Calculated properties

- tetragonal MoPtNi₂ [No. 139]: LDA (remark: doubtful: it includes the strain energy of another functional's geometry) E_f -0.16 eV per atom
- orthorhombic Lu₆Zn₅Si [No. 65]: PBEsol E_f -0.39 eV per atom
- orthorhombic strontium zincate (SrZnO₂) [No. 33]: MACE-MPA-0 (machine-learned potential) E_f -2.17 eV per atom
- monoclinic In₂Ga₃P₂Sb₃ [No. 8]: PBEsol E_f -0.15 eV per atom
- rhombohedral Cs₃RbSc₄S₈ [No. 160]: MACE-MPA-0 (machine-learned potential) E_f -1.67 eV per atom
- tetragonal Cs₂CaI₄ [No. 139]: r2SCAN+D3(BJ) E_f -2.04 eV per atom
- monoclinic SnGe₃Se₈ [No. 5]: HSE06 E_f -0.33 eV per atom
- PtSe2 [Pa-3]: PBEsol E_f -0.24 eV per atom
- cubic Sc₂CrH₆ [No. 225]: r2SCAN+rVV10 (remark: doubtful: it includes the strain energy of another functional's geometry) E_f -0.54 eV per atom
- tetragonal Nb₂Rh₃Zn [No. 123]: SevenNet-l3i5 (machine-learned potential) E_f -0.43 eV per atom
- trigonal Ti₉Al₃CN₂ [No. 164]: PET-OMat-S (machine-learned potential) E_f -0.86 eV per atom
- Sr3Ta2O8 [R-3m]: PBEsol E_f -3.02 eV per atom
- trigonal Sn₃WSe₈ [No. 164]: LDA+SOC (remark: doubtful: it includes the strain energy of another functional's geometry) E_f -0.28 eV per atom
- triclinic Ir₄Pt₄Cu₅Ni [No. 1]: PBEsol E_f 0.04 eV per atom
- orthorhombic La₂Pt₂SiGe₃ [No. 38]: PBEsol E_f -0.98 eV per atom
- tetragonal ZrV₂Ge₂ [No. 127]: MS-PBEl (remark: doubtful: it includes the strain energy of another functional's geometry) E_f -0.43 eV per atom
- orthorhombic Pd₃Se [No. 63]: HSE06 (remark: doubtful: it includes the strain energy of another functional's geometry) E_f -0.35 eV per atom
- tetragonal Ti₂Ge [No. 129]: r2SCAN+SOC (remark: doubtful: it includes the strain energy of another functional's geometry) E_f -0.65 eV per atom
- CaRuP [P4/nmm]: LDA (remark: doubtful: it includes the strain energy of another functional's geometry) E_f -0.91 eV per atom
- monoclinic TaPt₂Se₅Te [No. 8]: rev-vdW-DF2 E_f -0.42 eV per atom
- monoclinic Ag₃ScAl₂O₆ [No. 12]: PBEsol+D3(BJ) E_f -2.11 eV per atom
- trigonal Fe₃Co₅Pd₂ [No. 156]: SOGGA (remark: doubtful: it includes the strain energy of another functional's geometry) E_f 0.14 eV per atom
- orthorhombic MoPt [No. 51]: rMS-RPBEl (remark: doubtful: it includes the strain energy of another functional's geometry) E_f -0.39 eV per atom
- Sc3SiTe2 [C2/m]: PBEsol E_f -1.10 eV per atom
- tetragonal Ta₃VPd₄ [No. 107]: rMS-RPBEl (remark: doubtful: it includes the strain energy of another functional's geometry) E_f -0.33 eV per atom
- triclinic ZnHg₂Se₂Te [No. 1]: MACE-MPA-0 (machine-learned potential) E_f -0.33 eV per atom
- monoclinic Ba₂CaAl₂P₄ [No. 12]: PBEsol+D3(BJ) (remark: doubtful: it includes the strain energy of another functional's geometry) E_f -1.00 eV per atom
- rhombohedral Pt₆TeSe₅ [No. 155]: HSE06 (remark: doubtful: it includes the strain energy of another functional's geometry) E_f -0.12 eV per atom
- triclinic Zn₂MnNbO₆ [No. 1]: PBEsol E_f -1.91 eV per atom
- tetragonal PbCd₄Te₅ [No. 87]: PBEsol E_f -0.28 eV per atom
- monoclinic Co₂Zr₃Si₄ [No. 12]: r²SCAN E_f -0.80 eV per atom
- Nb4Te7S [P3m1]: vdW-DF3-opt2 (remark: doubtful: it includes the strain energy of another functional's geometry) E_f -0.50 eV per atom